Calculated properties

## GaInCuAgTe₄ (I-4), holes in the valence band
r2SCAN+SOC results
remark: The undoped crystal's own electrons and holes change the coefficient by 10 μV/K or more up to 10¹⁸ per cm³ at 600 K and up to 10¹⁹ at 900 K, and the second set's often at heavier doping and lower temperature too. Those values, of which some even have their sign reversed, hang on the gap, and on giving electrons and holes the same relaxation time. r2SCAN usually makes a gap too narrow. HSE06 gives these bands a gap of 0.90 eV
Seebeck coefficient at 300 K (doping 1e+18 per cm³): 420 μV/K
Seebeck coefficient at 300 K (doping 1e+19 per cm³): 238 μV/K
Seebeck coefficient at 300 K (doping 1e+20 per cm³): 96 μV/K
Seebeck coefficient at 300 K (doping 1e+21 per cm³): 32 μV/K